First-principles data

compound; case; functional; remark; smallest Ir-Cu spacing around the Ir solute [Å]; net atomic charge of the Ir solute (Bader) [e]; Hirshfeld magnetic moment of the Ir solute [μ_B]; Voronoi volume VV of solute Ir [Å^3]
Ir at the Cu(111)/TiN(111) coincidence interface with N-terminated TiN; optimal segregation site, A = 0.66 nm² per solute, coincidence lattice of 4:3 surface meshes, azimuthal rotation 30°, TiN strained by -2.4% and -2.4%; DFT (r2SCAN); an idealized interface, with no sites tried inside the TiN; 2.55; -0.66; 0.00; 12.0